Q: What does PET-OMat-S (machine-learned potential) give for NbSiC2(11-20) surface (P3m1, trigonal) (6.4 Å film)?
A: The surface energy is 1.77 J/m2.

Task: estimate the r2SCAN result for the (111) surface of diamond-cubic Ge (Fd-3m) (13.3 Å film, hydrogen-capped).
Answer: ionization energy 4.60 eV

When InTe (I4/mcm) is measured, the density is 6.29 g/cm³ (298 K).
Task: estimate the PBE+D3(BJ) result for InTe (R3m, rhombohedral).
Answer: lattice constant a 4.307 Å, lattice constant c 25.96 Å, density 5.792 g/cm³, mean distance to the nearest neighbour 2.815 Å and mean spacing of the layers 8.654 Å

Task: estimate the PBE result for Li2AgSn2(001) surface (I41/amd, tetragonal) (9.9 Å film) (remark: doubtful: it includes the strain energy of another functional's geometry).
Answer: surface energy 1.02 J/m2